r2SCAN gives the (100) surface of V2PtSi2 in P4/mbm, no. 127 (6.2 Å film) a work function of 4.07 eV.

optB88-vdW predicts that the (10-10) surface of Sc3Ru2PdIn3 in P-62m, no. 189 (6.6 Å film) has a work function of 3.89 eV.